Calculated properties

formula; space group; system; method; remark; formation energy [eV/atom]
Cs2TlAs; Amm2; -; RPA@r2SCAN; -; -0.39
ZnCu3Ca2; R-3m; -; hybrid DFT (HSE06); doubtful: it includes the strain energy of another functional's geometry; -0.09
ordered ScAs0.5Sb0.5; P63/mmc; -; TM; -; -1.21
PdZr2Si2; Immm; -; SevenNet-0 (machine-learned potential); -; -0.94
In2Lu; P6/mmm; -; r2SCAN+SOC; -; -0.43
Ga2Co5Mn; I4/mmm; -; OFR2; doubtful: it includes the strain energy of another functional's geometry; -0.15
NbIr2VO8; Cmm2; -; DFT (PBEsol); -; -1.79
RhCuF6; P-3; -; DFT (PBEsol); doubtful; -1.41
La2AsBi; P4/mmm; -; MACE-MPA-0 (machine-learned potential); -; -1.25
YScSb; P4/nmm; -; r2SCAN+rVV10; doubtful: it includes the strain energy of another functional's geometry; -1.03
AsSeBr; P3m1; -; OFR2; doubtful: it includes the strain energy of another functional's geometry; -0.37
MnRh; Pm-3m; -; optB88-vdW; doubtful: it includes the strain energy of another functional's geometry; -0.15
CdPb3Se4; I4/mmm; atomic ordering with I4/mmm symmetry; hybrid DFT (HSE06); doubtful: it includes the strain energy of another functional's geometry; -0.58
Zr2SnSe3Te2S; Cm; -; r2SCAN+D3(BJ); -; -1.05
NiIrCo2; P4/mmm; -; DFT (LDA); doubtful: it includes the strain energy of another functional's geometry; 0.04
CrPdAu6; C2/m; -; DFT (PBEsol); -; 0.00
YLaSbAs; R3m; -; WC; doubtful: it includes the strain energy of another functional's geometry; -1.38
AuSnSb; P3m1; -; r2SCAN-L; -; -0.02
C16H11IO; P1; -; TM; doubtful: it includes the strain energy of another functional's geometry; -0.06
CoNiSn; F-43m; -; RPA@PBEsol; "not the ground state; doubtful: it includes the strain energy of another functional's geometry"; 0.10
Al2RhFe; P4/mmm; -; DFT (PBEsol); -; -0.73
ordered Mg0.125Zn0.875O; Cm; -; SevenNet-l3i5 (machine-learned potential); -; -1.59
IrMnSrAs2; F222; -; DFT (PBEsol); -; -0.60
Sn3GaNb2; Fdd2; -; DFT (PBEsol); -; -0.15